Computed values

HSE06 (partly with r2SCAN force constants) + T-matrix and Boltzmann transport predicts that a tantalum atom occupying a zinc lattice site (Ta_Zn) in rhombohedral ZnInGaO4 (space group R3m, No. 160) (ordered host, defect charge +3, defect density 1E20/cm³, carrier scattering of phonons omitted, direction-averaged) (remark: the same calculation in r2SCAN missed its lab check on dopants that give free carriers; the defect's scattering is probably a little low; the real, disordered material conducts heat much less well; probably a little high, from the phonon mesh) has a drop in κ_lat at T = 300 K of 34 % and a 300 K thermal resistivity rise due to defects of 21 m K/kW.
HSE06 (partly with r2SCAN force constants) + T-matrix and Boltzmann transport predicts that the oxygen monovacancy (V_O) in corundum (Al2O3) (defects of charge +2 at 1×10²⁰ cm⁻³, no scattering by free electrons or holes, mean over crystal directions) (remark: the same calculation in r2SCAN missed its lab check on dopants that give free carriers; the defect's scattering is probably a little low; a lower structure may have been missed; this charge state may not be the stable one) has a drop in κ_lat at T = 300 K of 17 % and a 300 K thermal resistivity rise due to defects of 5.4 m K/kW.
HSE06 (partly with r2SCAN force constants) + T-matrix and Boltzmann transport predicts that a bromine atom occupying a carbon lattice site (Br_C) in 4H-SiC (4H, hexagonal carbon site, +3 charge state, defect density 1e20 cm⁻³, electron-phonon scattering neglected, isotropic average) (remark: the same calculation in r2SCAN missed its lab check on dopants that give free carriers; the defect's scattering is probably a little low; from a small supercell, whose images affect the defect strongly) has a drop in κ_lat at T = 300 K of 63 % and a 300 K thermal resistivity rise due to defects of 3.7 m K/kW.
r2SCAN + T-matrix and Boltzmann transport gives a hydrogen interstitial (H_i) in diamond (C) (-1 charge state, 1 × 10²⁰ defects per cm³, excluding phonon scattering by free carriers) (remark: this method missed its lab check on dopants that give free carriers) a drop in κ_lat at T = 300 K of 54 % and a 300 K thermal resistivity rise due to defects of 0.50 m K/kW.